Calculated properties

We ran r2SCAN on Ti4ZnGa3 in Fmmm and found that its single-crystal elastic constant C11 is 195 GPa, its single-crystal elastic constant C12 is 106 GPa, its single-crystal elastic constant C13 is 78.5 GPa, its single-crystal elastic constant C22 is 173 GPa, its single-crystal elastic constant C23 is 104 GPa and its single-crystal elastic constant C33 is 198 GPa.